Computed values

MgZn₃O₄ in No. 156, [0001] axis strained by +2%, remaining dimensions unchanged
functional: PBEsol
mean nearest-neighbour distance: 1.985 Å
shortest bond length from Mg to its first coordination sphere: 1.973 Å
longest Mg bond length in the first coordination shell: 2.002 Å

Mn₄GaAlC₄ in No. 12, using the Mn₄GaAlB₄ cell parameters
functional: PBE
mean nearest-neighbour distance: 1.870 Å
average C-site bond length (2 nearest neighbors): 1.643 Å

CoBrCl, nanosheet, biaxial strain ε∥ = +1%
functional: PBEsol
mean nearest-neighbour distance: 2.441 Å
out-of-plane distance between the outermost atoms: 2.956 Å
shortest bond length from Cl to its first coordination sphere: 2.390 Å
longest Cl bond length in the first coordination shell: 2.410 Å

VSnO₄ in No. 65, sheared by +2.4% between the [100] and [001] axes
functional: PBEsol
mean nearest-neighbour distance: 1.940 Å
shortest bond length from Sn to its first coordination sphere: 2.045 Å
longest Sn bond length in the first coordination shell: 2.077 Å